Computed values

HSE06 predicts that monoclinic Ni3OF5 (space group P2/m, No. 10) has a max. abs. magnetic moment per Ni atom (within atomic spheres) of 1.82 μB, a max. abs. magnetic moment per O atom (within atomic spheres) of 0.82 μB and a max. abs. magnetic moment per F atom (within atomic spheres) of 0.11 μB. HSE06 gives rhombohedral SnRb6F12 (space group R-3, No. 148) a max. abs. magnetic moment per F atom (within atomic spheres) of 0.34 μB. HSE06 predicts that cubic Fe4LaSr3O12 (space group Im-3m, No. 229) has a max. abs. magnetic moment per Fe atom (within atomic spheres) of 3.66 μB. HSE06 gives trigonal TlUP2O8 (space group P-3m1, No. 164) a max. abs. magnetic moment per U atom (within atomic spheres) of 0.88 μB. HSE06 gives BiSnIrO6 (space group P-31c) a max. abs. magnetic moment per Ir atom (within atomic spheres) of 0.89 μB and a max. abs. magnetic moment per O atom (within atomic spheres) of 0.11 μB. HSE06 predicts that rhombohedral AlPtSr2O6 (space group R-3m, No. 166) has a max. abs. magnetic moment per Pt atom (within atomic spheres) of 0.27 μB and a max. abs. magnetic moment per O atom (within atomic spheres) of 0.20 μB. HSE06 predicts that rhombohedral Ag3CeF8 (space group R-3m, No. 166) has a max. abs. magnetic moment per Ag atom (within atomic spheres) of 0.24 μB. HSE06 predicts that triclinic Nb2Ti3Cr3O16 (space group P1, No. 1) has a max. abs. magnetic moment per Cr atom (within atomic spheres) of 2.42 μB.